Simulation summary

1. bilayer of BiTeCl (Te-Bi-Cl from the bottom) on BiTeCl (Cl-Bi-Te from the bottom) in AcB BaC stacking, stacking sequence read from the bottom up, capital letters denote anions: r2SCAN+rVV10 (remark: not checked against measurements) energy relative to AcB CbA stacking 87.14 meV per unit cell, interlayer spacing between the facing atomic planes 4.125 Å